DFT results

According to r²SCAN+rVV10, a shorted thin-film capacitor of wurtzite-structured Zn0.67Mg0.33O(0001) with Si-terminated NiSi2(111) as top and bottom electrodes (8 cation planes thick, ordered alloy with zigzag chains of the rarer cation, fluorite-type NiSi2 strained to fit the film, abrupt single-domain model, at the interface that the polarization points toward) (remark: not checked against measurements; the film reconstructed here) has a distance between the film's outermost cation plane and the first electrode plane of 2.22 Å, a buckling Δz of the first electrode plane of 0.25 Å, a net charge of the nearer electrode half by Bader partitioning, normalised to interface area of -1.18 e/nm², a mean Bader charge q_Bader of the film's outermost O of -1.42 e and a greatest out-of-plane protrusion of the film's O atoms past its interfacial cation layer of 0.36 Å.
At the r²SCAN+rVV10 level, a shorted capacitor of polar (Pca21) Hf0.5Zr0.5O2 (001) between RuAl(110) electrodes (8 cation planes thick, ordered alloy, CsCl-type RuAl strained to fit the film, abrupt single-domain model, polarization counted from cubic fluorite, with 1 O added for each outermost cation at its top interface, polarized away from the top interface, at the interface that the polarization points away from) (remark: not checked against measurements; an electrode reconstructed) shows a distance between the film's outermost cation plane and the first electrode plane of 2.88 Å, a buckling Δz of the first electrode plane of 0.76 Å, a net charge of the nearer electrode half by Bader partitioning, normalised to interface area of 13.76 e/nm², a mean Bader charge q_Bader of the film's outermost O of -1.39 e and a greatest out-of-plane protrusion of the film's O atoms past its interfacial cation layer of 1.85 Å.
According to r²SCAN+rVV10, a shorted capacitor of polar (Pca21) Hf0.5Zr0.5O2 (001) between Mo(110) electrodes (8 cation planes thick, ordered alloy, bcc Mo strained to fit the film, abrupt single-domain model, polarization counted from cubic fluorite, with Mg in place of all the outermost cations and 1 O removed for each outermost cation at its top interface, polarized away from the top interface, at the interface that the polarization points toward) (remark: not checked against measurements; the film became distorted at an interface; the film reconstructed here) has a distance between the film's outermost cation plane and the first electrode plane of 2.60 Å, a buckling Δz of the first electrode plane of 0.32 Å, a net charge of the nearer electrode half by Bader partitioning, normalised to interface area of 0.62 e/nm², a mean Bader charge q_Bader of the film's outermost O of -1.26 e and a greatest out-of-plane protrusion of the film's O atoms past its interfacial cation layer of 1.08 Å.
At the r²SCAN+rVV10 level, a tetragonal BaTiO3(001) thin film (space group P4mm) with platinum (001) top and bottom electrodes shorted together (17 cation planes thick, ending in TiO2, fcc Pt strained to fit the film, abrupt single-domain model, with Al in place of all the outermost cations at its top interface, polarized toward the top interface, at the interface that the polarization points away from) (remark: not checked against measurements) shows a distance between the film's outermost cation plane and the first electrode plane of 2.14 Å, a buckling Δz of the first electrode plane of 0.00 Å, a net charge of the nearer electrode half by Bader partitioning, normalised to interface area of 0.36 e/nm², a mean Bader charge q_Bader of the film's outermost O of -1.14 e and a greatest out-of-plane protrusion of the film's O atoms past its interfacial cation layer of 0.03 Å.
According to r²SCAN+rVV10, a polar Pca2_1 HfO2(001) slab between the N faces of two HfN(111) electrodes shorted together (8 cation planes thick, rock-salt HfN strained to fit the film, abrupt single-domain model, polarization counted from cubic fluorite, at the interface that the polarization points away from) (remark: not checked against measurements; the electrode is strained by up to 5.8%; an electrode reconstructed; the film reconstructed here) has a distance between the film's outermost cation plane and the first electrode plane of 3.72 Å, a buckling Δz of the first electrode plane of 2.45 Å, a net charge of the nearer electrode half by Bader partitioning, normalised to interface area of 2.57 e/nm², a mean Bader charge q_Bader of the film's outermost O of -1.30 e and a greatest out-of-plane protrusion of the film's O atoms past its interfacial cation layer of 1.65 Å.